Calculated properties

Q: What does r²SCAN give for the (100) surface of Cs2SrCaI6 [P21/c]?
A: The surface energy γ is 0.2 J m-2.

Q: What does r²SCAN give for the (112) intermetallic Ru$_{2}$NbSn surface [I4/mmm]?
A: The surface energy γ is 1.6 J m-2.

Task: estimate the r²SCAN result for the (10-11) Hf$_{2}$CN surface [P6$_{3}$/mmc].
Answer: surface energy γ 2.4 J m-2

Q: What does r²SCAN give for the (31-1) surface of Hf3Cu4Sn4 [Cm]?
A: The surface energy γ is 1.4 J m-2.

Q: What does r²SCAN give for the (101) In$_{3}$SbS$_{6}$ surface [P2$_{1}$/m] (remark: perhaps lowered by a distortion)?
A: The surface energy γ is 0.2 J m-2.

Q: What does r²SCAN give for the (010) surface plane of Y$_{8}$AlSi$_{2}$O$_{16}$(AsO$_{4}$) [P1] (remark: may be polar)?
A: The surface energy γ is 1.3 J m-2.

Q: What does r2SCAN+rVV10 give for the (105) surface of AcCuAs2 [I4/mmm]?
A: The surface energy γ is 1.0 J m-2.

Task: estimate the r2SCAN+rVV10 result for the (210) surface plane of nickel boride Ni$_{3}$B [Pnma] (NSP calculation).
Answer: surface energy γ 3.2 J m-2

Task: estimate the r2SCAN+rVV10 result for the (110) In$_{2}$TeSe$_{4}$ surface [I4/m].
Answer: surface energy γ 0.4 J m-2

Task: estimate the r2SCAN+rVV10 result for the (0001) CaBiCoSc$_{2}$I$_{4}$ surface [R3m] (NSP calculation).
Answer: surface energy γ 0.1 J m-2

Task: estimate the r²SCAN result for the (211) surface plane of lanthanum aluminum ruthenium oxide La$_{2}$AlRuO$_{6}$ [P2$_{1}$/c].
Answer: surface energy γ 1.4 J m-2

Q: What does r²SCAN give for the (100) Cu$_{6}$Mg$_{3}$Zn$_{4}$Al$_{4}$Se$_{16}$ surface [P1]?
A: The surface energy γ is 0.5 J m-2.

Q: What does r²SCAN give for the (001) surface plane of copper antimonide Cu$_{11}$Sb$_{3}$ [Amm2]?
A: The surface energy γ is 0.8 J m-2.

Task: estimate the r²SCAN result for the (0001) surface plane of thulium vanadium boride TmV$_{17}$B$_{36}$ [P6/mmm].
Answer: surface energy γ 3.1 J m-2

Q: What does r²SCAN give for the (212) surface plane of scandium magnesium silicide ScMg$_{2}$Si$_{2}$ [P4/mbm]?
A: The surface energy γ is 1.1 J m-2.

Task: estimate the r²SCAN result for the (102) Ca$_{2}$Si$_{3}$O$_{8}$ surface [P2$_{1}$/c].
Answer: surface energy γ 0.8 J m-2